{"compound": "one Ag atom on a free-standing 1H-WS2 sheet with an O impurity on one S site of the upper surface", "method": "RPBE on r²SCAN+rVV10 geometries", "remark": "not checked against measurements", "E_b(top→bottom) through the sheet, referenced to the landing site [eV]": 7.85, "E_a for penetration of the sheet from below, from the landing site [eV]": 7.89}
{"compound": "one Li atom on free-standing monolayer h-BN with a single B vacancy whose 3 rim atoms are replaced by O", "method": "HSE06+rVV10 on r²SCAN+rVV10 geometries", "remark": "not checked against measurements", "penetration barrier through the sheet from the landing site [eV]": 0.83}
{"compound": "isolated Pt atom on defective free-standing ML 1T-HfS2 (one V_S, upper S sublayer)", "method": "HSE06+rVV10 on r²SCAN+rVV10 geometries", "remark": "not checked against measurements", "E_b(top→bottom) through the sheet, referenced to the landing site [eV]": 2.97, "E_a for penetration of the sheet from below, from the landing site [eV]": 0.74}
{"compound": "one In atom on free-standing monolayer 1T-SnS2 with two S vacancies, one in each face and as close as they can be", "method": "rev-vdW-DF2 on r²SCAN+rVV10 geometries", "remark": "not checked against measurements", "penetration barrier through the sheet from the landing site [eV]": 1.87, "E_b for penetration through the sheet, from the most stable site [eV]": 1.82}
{"compound": "one Li atom on defect-free freestanding single-layer 1T-ZrS2", "method": "RPBE on r²SCAN+rVV10 geometries", "remark": "not checked against measurements; may not be converged", "penetration barrier through the sheet from the landing site [eV]": 3.28}
{"compound": "lone zirconium atom on a free-standing one-layer 1H-MoS2 membrane with one missing S atom in the top face", "method": "HSE06+rVV10 on r²SCAN+rVV10 geometries", "remark": "not checked against measurements", "E_b(top→bottom) through the sheet, referenced to the landing site [eV]": 5.54, "E_a for penetration of the sheet from below, from the landing site [eV]": 2.45}
{"compound": "one Al atom on free-standing monolayer 1H-WS2 with two S vacancies, one in each face and as close as they can be", "method": "RPBE on r²SCAN+rVV10 geometries", "remark": "not checked against measurements; assumes that the spin changes freely", "penetration barrier through the sheet from the landing site [eV]": 3.39}
{"compound": "one Sn atom on free-standing monolayer 1T-PtSe2 with one Se vacancy in the upper face", "method": "RPBE on r²SCAN+rVV10 geometries", "remark": "not checked against measurements; from below, a trap on the path costs more to leave; leaving the opening costs more", "E_b(top→bottom) through the sheet, referenced to the landing site [eV]": 1.79, "E_a for penetration of the sheet from below, from the landing site [eV]": 1.06}
{"compound": "one W atom on free-standing monolayer h-BN with a single B vacancy, at 4% biaxial tension", "method": "HSE06+rVV10 on r²SCAN+rVV10 geometries", "remark": "not checked against measurements; assumes that the spin changes freely; leaving the opening costs more", "penetration barrier through the sheet from the landing site [eV]": 0.67}
{"compound": "one Mo atom on free-standing pristine monolayer 1H-WS2", "method": "rev-vdW-DF2 on r²SCAN+rVV10 geometries", "remark": "not checked against measurements; assumes that the spin changes freely", "penetration barrier through the sheet from the landing site [eV]": 2.40}
{"compound": "free-standing monolayer 1H-MoS2 at 6% biaxial tension with two S vacancies, one in each face and as close as possible, plus one adsorbed Ni atom", "method": "r²SCAN+rVV10", "remark": "not checked against measurements; the saddle is unconfirmed; a lower path may be missing; leaving the opening costs more", "penetration barrier through the sheet from the landing site [eV]": 0.00}
{"compound": "isolated Ru atom on defective free-standing ML 1T-PtSe2 (one V_Se, upper Se sublayer)", "method": "rev-vdW-DF2 on r²SCAN+rVV10 geometries", "remark": "not checked against measurements; the top is a crossing of two electronic states", "E_b(top→bottom) through the sheet, referenced to the landing site [eV]": 2.40}
{"compound": "one Ti adatom on freestanding perfect 1H-MoS2 monolayer with the in-plane lattice expanded by 6% biaxially", "method": "HSE06+rVV10 on r²SCAN+rVV10 geometries", "remark": "not checked against measurements; may not be converged; a trap on the path costs more to leave; the highest hop lies on one face, not in the crossing", "penetration barrier through the sheet from the landing site [eV]": 0.57}
{"compound": "one Al atom on free-standing graphene with a divacancy whose 4 rim atoms are each terminated by one H", "method": "r²SCAN+rVV10", "remark": "not checked against measurements", "penetration barrier through the sheet from the landing site [eV]": 1.55}
{"compound": "lone aluminum atom on a free-standing one-layer 1H-MoSe2 membrane with one missing Se atom in the top face", "method": "RPBE on r²SCAN+rVV10 geometries", "remark": "not checked against measurements; assumes that the spin changes freely", "E_b(top→bottom) through the sheet, referenced to the landing site [eV]": 2.89, "E_a for penetration of the sheet from below, from the landing site [eV]": 2.09}
{"compound": "one Al atom on free-standing pristine monolayer 1H-MoS2, at 4% biaxial tension", "method": "r²SCAN+rVV10", "remark": "not checked against measurements", "penetration barrier through the sheet from the landing site [eV]": 2.02}